Calculated properties

4H-SiC (P63mc), Mo_C defect, 4H, C(h) site, q = +2, Mo off-site in an interstitial-vacancy-like geometry, no phonon-carrier scattering, n_def = 1e20 cm⁻³, isotropic average by HSE06 (partly with r2SCAN force constants) + T-matrix and Boltzmann transport (remark: the same calculation in r2SCAN missed its lab check on dopants that give free carriers; the defect's scattering is probably a little low; from a small supercell, whose images affect the defect strongly) → κL (300 K, defect IFC perturbation only) 168 W/(m K)